Computed values

the reaction WO2(CH3)Cl* → WO2Cl* + CH3* on W(110) by RPBE//rev-vdW-DF2 (remark: this method puts whole depositions too far uphill) → energy change of the surface reaction, each species adsorbed on its own -0.31 eV
decomposition of adsorbed CH3C(CH)CH to adsorbed CH3C(C)CH and adsorbed H on the nitrogen-terminated (10-11) face of ε-TaN by RPBE//rev-vdW-DF2 (remark: not checked against measurements) → energy change of the surface reaction, each species adsorbed on its own -0.11 eV